Calculated properties

Task: estimate the AM05 result for the (100) surface of CsKPdH4 (I-4m2) (6.1 Å film).
Answer: E_vac − E_CBM 0.88 eV

Task: estimate the DFT-HSE06 result for a neutral Te vacancy (next to 3 Sb) in a sheet of ScSbSe2Te (30-atom cell) (remark: doubtful).
Answer: E_vac − E_CBM 4.45 eV

Task: estimate the r2SCAN+rVV10 result for the Te_S defect (next to 1 Sn and 2 Ti) in a sheet of Hf2 S10 Sn1 Ti2 (1 out of 30).
Answer: E_vac − E_CBM 5.65 eV

Q: What does DFT-HSE06 give for Bi2 Na1 O6 Ru1(001) surface (P21/c, monoclinic) (t_film = 8.0 Å) (remark: not the ground state)?
A: The E_vac − E_CBM is 3.41 eV.

Q: What does PBEsol+D3(BJ) give for Mg4 Se1 Te3(11-20) surface (R3m, rhombohedral) (t_film = 6.7 Å)?
A: The E_vac − E_CBM is 3.13 eV.

Task: estimate the DFT-HSE06 result for Ba2 H1 I1 O1(100) surface (C2/m, monoclinic) (t_film = 18.2 Å).
Answer: E_vac − E_CBM 1.28 eV

Q: What does r2SCAN+D3(BJ)-ATM give for Cd1 Mg2 Te3(010) surface (Cc, monoclinic) (t_film = 6.8 Å)?
A: The E_vac − E_CBM is 3.36 eV.

Task: estimate the DFT-HSE06 result for As1 Ca1 Zn1(010) surface (C2/m, monoclinic) (t_film = 4.2 Å).
Answer: E_vac − E_CBM 2.52 eV

Q: What does DFT-r2SCAN give for B2 CsH(110) surface (t_film = 7.9 Å) (remark: doubtful: the cell, or its vacuum, may be too small for this result)?
A: The E_vac − E_CBM is 0.40 eV.

Task: estimate the DFT-r2SCAN result for wurtzite-derived BeSiN2(010) surface (t_film = 5.7 Å).
Answer: E_vac − E_CBM 2.24 eV

Q: What does HSE06+D3 give for a sheet of InGaSe2 (Imm2) (1 layer)?
A: The E_vac − E_CBM is 3.82 eV.

Task: estimate the HSEsol result for a sheet of ZrTeS4.
Answer: E_vac − E_CBM 4.75 eV

Task: estimate the DFT-PBEsol result for the (100) surface of CsBi2F7 (Cmmm) (7.3 Å film).
Answer: E_vac − E_CBM 2.82 eV

Q: What does r2SCAN+rVV10 give for a sheet of Au1 Br4 Tl1 (C2/m, monoclinic) (3-layer slab)?
A: The E_vac − E_CBM is 5.93 eV.

Q: What does r2SCAN+D3(BJ) give for Cd1 Cs2 Ge1 Te4(100) surface (I-42m, tetragonal) (t_film = 9.0 Å)?
A: The E_vac − E_CBM is 3.75 eV.

Task: estimate the DFT-r2SCAN result for Ba1 O6 Ta2(11-20) surface (P-31m, trigonal) (t_film = 5.3 Å).
Answer: E_vac − E_CBM 1.70 eV

Task: estimate the DFT-HSE06 result for Mg1 O4 S1(100) surface (I-4, tetragonal) (t_film = 5.2 Å).
Answer: E_vac − E_CBM 2.12 eV

Task: estimate the HSE06+D3(BJ) result for a sheet of Hf3Ti2S2Se8 (C2/m) (2 layers) (remark: doubtful: this k-mesh is coarse for a metal).
Answer: E_vac − E_CBM 5.18 eV

Task: estimate the DFT-PBEsol result for Ge3 S1 Se1 Te1(010) surface (Cm, monoclinic) (t_film = 9.9 Å).
Answer: E_vac − E_CBM 4.19 eV

Q: What does DFT-PBEsol give for Na2 O4 P1 Tl1(100) surface (I-42m, tetragonal) (t_film = 11.2 Å)?
A: The E_vac − E_CBM is 3.19 eV.

Task: estimate the DFT-PBEsol result for the (001) surface of Sr3In2P4 (Pnnm) (6.4 Å film).
Answer: E_vac − E_CBM 3.84 eV

Task: estimate the optB88-vdW result for Br6 Cs1 Mn1 Sc1(11-20) surface (P312, trigonal) (t_film = 13.6 Å).
Answer: E_vac − E_CBM 3.94 eV

Q: What does DFT (LDA) give for a sheet of Bi2O2BrI (remark: doubtful)?
A: The E_vac − E_CBM is 5.34 eV.

Task: estimate the HISS result for the (001) surface of CdSnGe2O6 (C2/c) (10.5 Å film).
Answer: E_vac − E_CBM 3.36 eV

Task: estimate the DFT-PBEsol result for Ag1 Al1 S2(010) surface (Pna21, orthorhombic) (t_film = 15.7 Å).
Answer: E_vac − E_CBM 4.10 eV

Task: estimate the BEEF-vdW result for the (100) surface of MgHg2Se3 (Imm2) (10.8 Å film).
Answer: E_vac − E_CBM 4.81 eV

Q: What does DFT (LDA) give for Cd6 S2 Se3 Te1(10-10) surface (P31m, trigonal) (t_film = 6.4 Å)?
A: The E_vac − E_CBM is 4.30 eV.

Task: estimate the DFT-HSE06 result for a (100) film of MgZn3O4 (about 11 Å thick, with Cd for the outermost Zn).
Answer: E_vac − E_CBM 2.35 eV

Q: What does DFT-HSE06 give for the (010) surface of LaScNiS3 (P21/m) (3.7 Å film)?
A: The E_vac − E_CBM is 2.86 eV.

Q: What does DFT-PBEsol give for Ba2 Bi2 Zn1(100) surface (Cmc21, orthorhombic) (t_film = 4.9 Å)?
A: The E_vac − E_CBM is 1.85 eV.

Task: estimate the DFT-PBEsol result for the (10-10) surface of SrCa2O3 (P-3m1) (9.0 Å film).
Answer: E_vac − E_CBM 2.43 eV

Task: estimate the r2SCAN+rVV10 result for a sheet of PbZnSe2 (P63mc) (1 layer) (remark: doubtful).
Answer: E_vac − E_CBM 2.47 eV